| crystal | case | method | remark | result |
|---|---|---|---|---|
| TiN(111), with a full layer of O in the places of the next N, and H on one O in three, carrying the product of Ru(chd)(CO)3 → Ru(chd)(CO)2* + CO | reaction Ru(chd)(CO)2* + H2 → Ru(chd)(CO)(H2)* + CO, surface cell area 0.93 nm², p = 10 Pa | transition-state theory on rev-vdW-DF2//r²SCAN+rVV10 | not checked against measurements; the ligand could probably leave far faster unaided; the saddle may be that of another motion; with estimated vibrations | log₁₀ of the net reaction rate per surface site (s⁻¹) at 150 °C, side reactions ignored -17.6; log₁₀ of the net reaction rate per surface site (s⁻¹) at 250 °C, side reactions ignored -13.8; log₁₀ of the net reaction rate per surface site (s⁻¹) at 350 °C, side reactions ignored -11.1; log₁₀ of the net reaction rate per surface site (s⁻¹) at 450 °C, side reactions ignored -9.2 |
| amorphous HfO₂ with 6.7×10¹⁴ OH/cm² | reaction C7H8N* + H* → toluidine at a full inhibitor layer of p-toluidine (bound by toluidine + OH* → C7H8N* + H2O; 4.2 per nm²), surface cell area 1.19 nm² | transition-state theory on ωB97M-V//r²SCAN+rVV10 | r2SCAN+rVV10 missed its lab check on layers' densities and losses; one patch of a glass that a learned potential made | log₁₀ of the net reaction rate per surface site (s⁻¹) at 150 °C, side reactions ignored -0.6; log₁₀ of the net reaction rate per surface site (s⁻¹) at 250 °C, side reactions ignored 3.2; log₁₀ of the net reaction rate per surface site (s⁻¹) at 350 °C, side reactions ignored 5.7; log₁₀ of the net reaction rate per surface site (s⁻¹) at 450 °C, side reactions ignored 7.4 |
| a-SiO₂ (4.1 OH/nm²) bearing O-Mo(PhEt)(PhEt·H)* formed by O-H* + Mo(PhEt)2 → O-Mo(PhEt)(PhEt·H)* | reaction Mo(PhEt)(PhEt·H)* + H2 → MoH(PhEt)* + PhEt·H2, surface cell area 1.45 nm², p = 10 Pa | transition-state theory on ωB97M-V//r²SCAN+rVV10 | not checked against measurements; a lower path may exist; one patch of a glass that a learned potential made; the precursor's own reaction is doubtful; the slab has a lower form | log₁₀ of the net reaction rate per surface site (s⁻¹) at 150 °C, side reactions ignored -12.1 |
| W(110) (clean surface) | reaction [C4H9S]* + LaCp3 → C5H5* + [C4H9S]La(C5H5)2 (LaCp3 = tris(cyclopentadienyl)lanthanum) at a full inhibitor layer of butanethiol (bound by BuSH → C4H9S* + ½ H2; 6.1 per nm²), less one molecule per cell,, surface cell area 1.48 nm², p = 10 Pa | transition-state theory on r²SCAN+rVV10 | not checked against measurements; from a constrained structure, not a true saddle; the final products' energy is unknown; the reference layer relaxed to a lower form; with estimated vibrations | log₁₀ of the net reaction rate per surface site (s⁻¹) at 150 °C, side reactions ignored -45.7; log₁₀ of the net reaction rate per surface site (s⁻¹) at 250 °C, side reactions ignored -37.5; log₁₀ of the net reaction rate per surface site (s⁻¹) at 350 °C, side reactions ignored -31.9 |
| bare Cu(111) | reaction [C4H9S]* + AlH3(NMe3) → [C4H9S]AlH3* + NMe3 (AlH3(NMe3) = trihydrido(trimethylamine)aluminium) at a full inhibitor layer of butanethiol (bound by BuSH → C4H9S* + ½ H2; 6.1 per nm²), 1.48 nm² cell, gas at 10 Pa | transition-state theory on r²SCAN+rVV10 | not checked against measurements; a higher saddle may lie on the way; with estimated vibrations | log₁₀ of the net reaction rate per surface site (s⁻¹) at 150 °C, side reactions ignored -26.8; log₁₀ of the net reaction rate per surface site (s⁻¹) at 250 °C, side reactions ignored -21.6; log₁₀ of the net reaction rate per surface site (s⁻¹) at 350 °C, side reactions ignored -18.1 |
| Ru(0001) (clean surface) | reaction C2F3O2* → C2F3O* + O* at a full inhibitor layer of CF3COOH (bound by CF3COOH → C2O2F3* + ½ H2; 6.3 per nm²), surface cell area 1.57 nm² | transition-state theory on rev-vdW-DF2//r²SCAN+rVV10 | r2SCAN+rVV10 missed its lab check on layers' densities and losses; faster ways of decomposing weren't searched; the loss may only thin the layer; the product can fall back, so it assumes a further step that takes 1 s; the products may lie far above their lowest places; with estimated vibrations | log₁₀ of the net reaction rate per surface site (s⁻¹) at 150 °C, side reactions ignored -9.6; log₁₀ of the net reaction rate per surface site (s⁻¹) at 250 °C, side reactions ignored -7.8; log₁₀ of the net reaction rate per surface site (s⁻¹) at 350 °C, side reactions ignored -6.6 |